Within harmonic transition-state theory on RPBE//rev-vdW-DF2, the reaction Rh(EtCp)(cod)* → Rh(cyclo[C(CHCH3)CHCHCHCH])(cod)* + H* on Rh(111) precovered with 5.7 NH per nm² (1.57 nm² cell, cod: 1,5-cyclooctadiene) (remark: may be too fast, as any rise to the separated fragments isn't counted; the reactant is unbound in this method, so this means little) is found to have a base-10 logarithm of the forward reaction rate constant in s⁻¹ at 200 °C of -8.5, a base-10 logarithm of the forward reaction rate constant in s⁻¹ at 300 °C of -4.7 and a base-10 logarithm of the forward reaction rate constant in s⁻¹ at 400 °C of -2.0.
Within harmonic transition-state theory on r²SCAN+rVV10//rev-vdW-DF2, the reaction NbF5* + H* → NbF4* + HF* on Si-terminated NbSi2(10-12) precovered with 9.8 H per nm² (1.53 nm² cell) (remark: the same calculation in rev-vdW-DF2 missed its lab check on clean surfaces' barriers; it may split as it lands; the surface itself rearranges; the layer rearranges into a higher form than its reference, and a lower one may exist; the barrier may be too low, as DFT didn't follow the whole path; DFT didn't follow the whole path; may be too fast, as any rise to the separated fragments isn't counted) is found to have a common logarithm of the rate constant of the forward reaction in s⁻¹ per site, at 200 °C and unit coverages of -8.2, a common logarithm of the rate constant of the forward reaction in s⁻¹ per site, at 300 °C and unit coverages of -4.4 and a common logarithm of the rate constant of the forward reaction in s⁻¹ per site, at 400 °C and unit coverages of -1.8.
Ti on Hf's site next to interstitial H in monoclinic HfO2 (P21/c) (net spin 0 μB at charge -1 and 1 μB at charge -2, in a metastable form at charge -2) was studied in DFT-r2SCAN (remark: one charge is never the lowest (negative U); the pair isn't bound at some charges; such values missed their lab check), where its energy released on relaxing charge state -1 from the equilibrium geometry of charge state -2 to its own equals 0.98 eV, its Huang–Rhys factor in charge state -1, starting from the geometry of charge state -2 equals 22, its 1D effective phonon energy ħΩ, charge -1, -1/-2 CCD equals 37 meV and its 1D effective phonon energy ħΩ, charge -2, -1/-2 CCD equals 39 meV.
A complex of a substitutional S dopant and interstitial H in diamond cubic elemental silicon (charge 0, spin 1/2, about C3v symmetry, nucleus: H with 1 Si at 1.52 Å, part of the defect, 5.9 Å from the atom with the most spin) was studied in r²SCAN on HSE06 geometries (remark: the cell is far too small for this state), where its ¹H Fermi contact coupling equals 7.10 MHz, its ¹H dipolar hyperfine coupling T (A∥ = a<sub>iso</sub> + 2T) equals 0.10 MHz and its spin density integrated over the atom's Voronoi cell equals 0.003 electrons.
Within binary-encounter-Bethe (BEB) theory on Hartree-Fock orbitals with an ωB97M-V threshold, gaseous SnCl3(OAc) (name: (acetato)trichlorotin) (remark: this method missed its lab check) is found to have a maximum total electron-impact ionization cross section of 18.2 Å².
initially bare TiN(100), after adsorbing 16.8 S per nm² (0.71 nm² cell) was studied in r²SCAN+rVV10 (remark: a rebuilt layer, which a real surface needn't reach; the slab may be too thin), where its work function equals 4.91 eV and its shift in work function (ΔΦ) caused by the surface modification equals 2.11 eV.
An O atom (neighbours Ga at 1.85 Å (which has 5 O), Ga at 1.89 Å (5 O), In at 2.28 Å (5 O)) in amorphous InGaO_x (In/Ga = 1/2) (defect-free, melt-quenched sample 3, broadened by 1 eV, energy scale aligned to the experimental peak of ZnO) was studied in r²SCAN with half a core hole (remark: not checked against measurements; a learned potential made the glass), where its O K-edge absorption intensity at the top of peak 1 of 3 (as a cross section) equals 1.40 Mb, its O K-edge XAS peak cross-section (peak 2 of 3) equals 1.08 Mb and its O K-edge NEXAFS cross section at the 3rd of 3 maxima equals 0.56 Mb.
a shorted thin-film capacitor of wurtzite-structured Ga<sub>0.67</sub>Sc<sub>0.33</sub>N(0001) with Ta-terminated TaC(111) as top and bottom electrodes (ferroelectric: 8 cation layers, single domain, ordering: zigzag minority-cation chains, electrodes: rock-salt TaC strained to the ferroelectric, interfaces: abrupt) was studied in RPBE on r²SCAN+rVV10 geometries (remark: the same calculation in HSE06 missed its lab check), where its electron Schottky barrier height with polarization pointing away from the interface equals 1.10 eV, its n-type SBH (polarization into the interface) equals 0.33 eV, its hole Schottky barrier height with polarization pointing away from the interface equals 2.06 eV and its hole Schottky barrier height with polarization pointing toward the interface equals 2.83 eV.
a gallium dangling bond back-bonded to three N atoms with an H atom added, near the interface of Si<sub>3</sub>N<sub>4</sub> on the polar faces of Al<sub>0.25</sub>Ga<sub>0.75</sub>N (0.6 Å into Al<sub>0.25</sub>Ga<sub>0.75</sub>N from its metal-face (0001) plane, which forms interface 1 with Si<sub>3</sub>N<sub>4</sub>) was studied in DFT-r2SCAN (remark: one site in one model; a lower structure may be missing; not checked against measurements), where its ΔE<sub>b</sub> (positive if bound) with respect to H_i 5.8 Å deep in the Al<sub>0.25</sub>Ga<sub>0.75</sub>N, E<sub>F</sub> at midgap(Al<sub>0.25</sub>Ga<sub>0.75</sub>N) equals 0.81 eV.
A C atom (in C6MoO5; bonded to Mo, and to 2 Si and 2 Ti of the surface) of reacted Mo(CO)6 (split into C6MoO5 (on Si and Ti) and O (on Si and Ti)) on bare C54-TiSi2(001) (coverage 0.64 per nm²) was studied in r²SCAN on r²SCAN+rVV10 geometries (remark: the thin slab distorts; the surface is metastable, as it has a lower form; other products may be lower), where its ground-state QTAIM charge of C equals -2.18 e, its q<sub>Bader</sub>(C) with the core hole (hole charge included) equals -2.07 e and its adsorbate Bader electron gain in the core-hole state (overstates charge transfer) equals 0.74.
Within PBEsol on rescaled r²SCAN geometries, a freestanding 0.7 nm thick membrane with (01-11) surface orientation, made of tantalum heminitride (Ta<sub>2</sub>N) (P-3m1, trigonal) (9-atomic-layer slab, Ta-terminated on both sides, unrelaxed spacing of 0.18 Å to the subsurface N layer) (remark: not checked against measurements) is found to have an excess energy with respect to bulk at 0 K of 0.488 eV/atom and an excess energy per unit nominal surface area at 0 K of 2.07 J/m².
Within DFT-HSE06, V_O defect in the interface region of a-La<sub>2</sub>O<sub>3</sub> on a-SiO<sub>2</sub> (site in the amorphous La<sub>2</sub>O<sub>3</sub> film, 6.1 Å off interface 1, CN = 4 (La)) (remark: one site in one model; shallow levels aren't counted; a nearby site is lower; a lower state of another sort isn't counted; includes a wider rearrangement of the stack; a lower structure may be missing) is found to have a thermodynamically stable charge state with E<sub>F</sub> at the valence band maximum of amorphous La<sub>2</sub>O<sub>3</sub> of 2 e and a q at E<sub>F</sub> = E<sub>CBM</sub> of amorphous La<sub>2</sub>O<sub>3</sub> of -1 e.
Within r²SCAN with HSE06 band edges, a Cr dopant on a Zn site in sphalerite (zinc monosulfide) (dopant-favourable growth limit, (Δμ_Cr, Δμ_Zn) = (-0.06, -0.14) eV with respect to the elements) (remark: not checked against measurements) is found to have a formation energy at the VBM for charge state +2 of -0.49 eV, a formation energy at the VBM for charge state +1 of -0.23 eV, a formation energy at the VBM for charge state 0 of 0.98 eV, a formation energy at the VBM for charge state -1 of 3.53 eV and a formation energy ΔE<sub>f</sub> with the Fermi level at the center of the bandgap of 0.98 eV.
Within DFT-r2SCAN, an O atom (bonded to 4 In; 3.89 Å from the defect) at an O vacancy holding one H (charge +1; as H on metal; the missing O was bonded to 4 In; nearest metals In at 2.1 Å, In at 2.2 Å, In at 2.4 Å, In at 2.8 Å and Zn at 3.7 Å) in amorphous InZnO_x (In/Zn = 2/1) (remark: such values missed their lab check; a learned potential made the glass; the structure isn't a minimum in HSE06) is found to have a ¹⁷O C_Q of 3.04 MHz and an EFG tensor asymmetry of 0.37.
MoOF<sub>4</sub> adsorbed on Mo(110) with an O precoverage of 10.7 nm⁻² (simulation cell of 1.12 nm² in the surface plane) was studied in rev-vdW-DF2 (remark: the layer rearranges into a higher form than its reference, and a lower one may exist; an adsorbed state may be short-lived; the layer has a lower arrangement that the search missed), where its net adsorbate charge (Bader partitioning of the electron density) equals -1.32 e, its adsorbate-induced work function change equals 0.55 eV and its maximum harmonic vibrational wavenumber of the adsorbate equals 654 cm⁻¹.
A vanadium dopant on a Ti site in tetragonal barium metatitanate (P4mm, tetragonal) (Δμ<sub>i</sub> = 0 for all elements, relative to the elemental phases) was studied in rev-vdW-DF2 with HSE06 band edges (remark: the perfect host is probably unstable at 0 K; not checked against measurements), where its formation energy ΔE<sub>f</sub> with the Fermi level at the center of the bandgap equals 1.52 eV and its thermodynamically stable charge state at E<sub>F</sub> = E<sub>VBM</sub> + E<sub>g</sub>/2 equals 1 e.
Within r²SCAN molecular dynamics, a recoil event initiated on the silicon sublattice of carborundum (SiC) (P6<sub>3</sub>mc, hexagonal) (4H structure, 0 K, supercell of 192 atoms, struck atom 4-fold coordinated by C on one of the symmetry-distinct sites, initial kinetic energy 61.6 eV, directed ≈3° from [0001] and 3° from the line to a bonded atom, aimed 0.1 Å wide of the C atom 1.9 Å down the path, one simulation) is found to have a displacement of the primary knock-on atom from its lattice site at 36.92 fs of 2.18 Å, a displacement of the primary knock-on atom from its lattice site at 56.14 fs of 2.27 Å, a displacement of the primary knock-on atom from its lattice site at 82.6 fs of 2.44 Å, a displacement of the primary knock-on atom from its lattice site at 123.22 fs of 1.69 Å, a displacement of the primary knock-on atom from its lattice site at 183.95 fs of 1.25 Å and a displacement of the primary knock-on atom from its lattice site at 276.5 fs of 1.94 Å.
Within rev-vdW-DF2 with spin-orbit coupling, a 6-layer stack of WSe2 in AbA BcB CaC AbA BcB AbA stacking (sites lettered from the bottom, anions in capitals) (remark: not checked against measurements) is found to have a fraction of the VBM state localized on layer 6 from the bottom of 11 %, a vacuum-aligned CBM at fractional position 0.56 along Γ→K (top-side vacuum reference) of -4.196 eV, a layer 1 character of the conduction-band minimum (bottom layer = 1) of 27 %, a layer 2 character of the conduction-band minimum (bottom layer = 1) of 38 %, a layer 3 character of the conduction-band minimum (bottom layer = 1) of 24 % and a layer 4 character of the conduction-band minimum (bottom layer = 1) of 9 %.
Vacancy-mediated migration of vanadium in pentatitanium trisilicide (Ti<sub>5</sub>Si<sub>3</sub>) (P6<sub>3</sub>/mcm, hexagonal) (Ti-site substitutional–vacancy pair, vacancy also on the Ti site) was studied in optB86b-vdW on r²SCAN geometries (remark: not checked against measurements; activation energies built on it missed their lab check), where its migration barrier E<sub>m</sub> (∥ [001]) equals 3.01 eV, its upper limit on the migration energy for diffusion in all three dimensions equals 3.57 eV and its highest transition-state energy among the impurity hops, referenced to the ground-state impurity–vacancy complex equals 2.25 eV.
Within r²SCAN+rVV10 on rev-vdW-DF2 geometries, an ordered monolayer of the carboxylic acid C12H24O3 (R-COOH → RCOO* + H*, R = 11-hydroxyundecyl, H* on a surface anion) on bare anatase TiO2(101) (5.17 molecules per nm², 2 per cell) (remark: this kind of calculation missed its lab check; such changes were mostly too negative) is found to have a ΔWF upon coating (vacuum-level offset, band bending not included) of -0.06 eV.
Within ωB97M-V/C-PCM//B3LYP-D4, the cleavage of the Zr-O bond in ZrF<sub>3</sub>-OSi(OH)<sub>3</sub> (a model cluster for Zr silicate) by aqueous HCl (microsolvated by 3 additional H2O, c(preassociated etchant) = 1 mol/L, entering ligand first adds to the metal center) (remark: this method missed its lab check; includes the metal's uptake of water; the metal may hold too few waters; forms with a further bridge, which can be much lower, were left out) is found to have a relative Gibbs energy of the pre-reactive complex (25 °C, separated reactants as zero) of -97.9 kJ/mol, a free energy of the Zr–Cl bond-forming transition state TS1 relative to the isolated reactants at 25 °C of -60.5 kJ/mol, a ΔG(INT1) at 25 °C relative to separated reactants (scissile bond intact, incoming non-water ligand coordinated to the metal) of -93.7 kJ/mol, a Gibbs free energy of the second intermediate (bond intact, new non-water ligand on the metal) relative to the separated reactants at 25 °C of -102.5 kJ/mol, a relative Gibbs energy of TS3 (Zr-O scission, 25 °C, separated reactants = 0) of -92.0 kJ/mol and a product-complex free energy at 25 °C, referenced to the free reactants of -103.9 kJ/mol.
Within r²SCAN molecular dynamics, a recoil event initiated on the boron sublattice of boron nitride (BN) (F-43m, cubic) (single 61.6 eV recoil event, 4 N nearest neighbours, 184-atom supercell at 0 K, initial velocity ~3° from [-1-1-1] and 68° from the vector to one of those neighbours, aimed to miss the N atom 4.7 Å ahead by 0.2 Å) is found to have a ΔE<sub>pot</sub> at 258.78 fs (relative to the pristine crystal) of 23.29 eV.
A complex of a Ti dopant on an Al site and interstitial H in wurtzite aluminium nitride (charge -2, spin 1, about Cs symmetry, nucleus: H with 1 Ti at 1.76 Å and 2 Al at 1.78 Å, part of the defect, 1.76 Å from the atom with the most spin) was studied in DD-PBE0 on HSE06 geometries, where its ¹H Fermi contact coupling equals -17.2 MHz, its ¹H dipolar hyperfine coupling T (A∥ = a<sub>iso</sub> + 2T) equals 9.32 MHz and its spin density integrated over the atom's Voronoi cell equals 0.102 electrons.
the reaction Co(tmeda)Cl2* + BH2* → Co(tmeda)Cl* + BH2Cl* on Co(0001) (tmeda: tetramethylethylenediamine) was studied in optB88-vdW//rev-vdW-DF2 (remark: this method puts whole depositions too far uphill; a bond is so stretched that an adsorbate may be little more than its pieces; a pose with a barely broken bond is lower), where its reaction energy with each species adsorbed separately equals 0.24 eV.